Calculated properties

## SrSc2Ir9 (space group R-3m)
r²SCAN results
plasma frequency: 3.12 eV
RMS Fermi velocity: 2.50 ×10⁵ m/s
ρ·λ: 13.8 ×10⁻¹⁶ Ω m²
ω$_{p}$,min: 3.08 eV
Drude plasma energy (maximum over directions): 3.13 eV
resistivity–mean free path product along the best axis: 13.6 ×10⁻¹⁶ Ω m²

## MnIrSe4 (space group P2/m)
r²SCAN+rVV10 results
per-atom electron population of the occupied Mn(3d) states: 5.3
occupied Mn 3d band center relative to the Fermi level: -3.41 eV
per-atom electron population of the occupied Ir(5d) states: 7.6
occupied Ir 5d band center relative to the Fermi level: -2.89 eV
per-atom electron population of the occupied Se(4p) states: 4.4
occupied Se 4p band center relative to the Fermi level: -3.41 eV